ScAg2Sn in No. 59 by r²SCAN → real part of the dielectric constant at a wavelength of 633 nm -1.6, imaginary part of the dielectric function at 633 nm 20
LaAgSn in No. 187 by r²SCAN → real part of the dielectric constant at a wavelength of 633 nm 2.6, imaginary part of the dielectric function at 633 nm 16
Sr3Ni3Si7 in No. 38 by r²SCAN → real part of the dielectric constant at a wavelength of 633 nm -0.84, imaginary part of the dielectric function at 633 nm 12
Hf3Pt12In in No. 123 by r²SCAN → real part of the dielectric constant at a wavelength of 633 nm 14, imaginary part of the dielectric function at 633 nm 43
FeCoRhPt in No. 119 by r²SCAN → real part of the dielectric constant at a wavelength of 633 nm -1.8, imaginary part of the dielectric function at 633 nm 31
SrMg4In in Pmma by r²SCAN → real part of the dielectric constant at a wavelength of 633 nm -19, imaginary part of the dielectric function at 633 nm 31
La2RuCuZn in No. 11 by r²SCAN → real part of the dielectric constant at a wavelength of 633 nm -3.1, imaginary part of the dielectric function at 633 nm 26
La6SbP3S2 in No. 12 by r²SCAN+rVV10 → real part of the dielectric constant at a wavelength of 633 nm 7.0, imaginary part of the dielectric function at 633 nm 4.2
La2Ni2Te in P-6m2 by r²SCAN+rVV10 → real part of the dielectric constant at a wavelength of 633 nm 6.1, imaginary part of the dielectric function at 633 nm 13
CaMg4Ge2 in P42/mnm by r²SCAN → real part of the dielectric constant at a wavelength of 633 nm 7.9, imaginary part of the dielectric function at 633 nm 27
HfZr2Sn in No. 123 by r²SCAN → real part of the dielectric constant at a wavelength of 633 nm -3.8, imaginary part of the dielectric function at 633 nm 13
Sr3Ag7In2 in No. 166 by r²SCAN → real part of the dielectric constant at a wavelength of 633 nm -15, imaginary part of the dielectric function at 633 nm 11
HfPdZnAl in No. 216 by r²SCAN → real part of the dielectric constant at a wavelength of 633 nm -3.2, imaginary part of the dielectric function at 633 nm 15
LaMg3Ir in No. 11 by r²SCAN → real part of the dielectric constant at a wavelength of 633 nm -7.1, imaginary part of the dielectric function at 633 nm 19
LaSnS in No. 129 by r²SCAN+rVV10 → real part of the dielectric constant at a wavelength of 633 nm 3.3, imaginary part of the dielectric function at 633 nm 4.8
CoNiPt2 in Cmmm by r²SCAN → real part of the dielectric constant at a wavelength of 633 nm -10, imaginary part of the dielectric function at 633 nm 26